Calculated properties

HSE06 (partly with r2SCAN force constants) + T-matrix and Boltzmann transport run on α-Al2O3 (space group R-3c), S on O's site, charge +4, S relaxed off the site, like an interstitial beside a vacancy, no free-carrier scattering, 1e20 defects/cm³, 300 K, relaxation-time approximation (remark: the same calculation in r2SCAN missed its lab check on dopants that give free carriers; the defect's scattering is probably a little low) finished: phonon frequency (below which 50% of the heat is carried) = 3.8 THz, phonon mean free path (below which 50% of the heat is carried) = 46 nm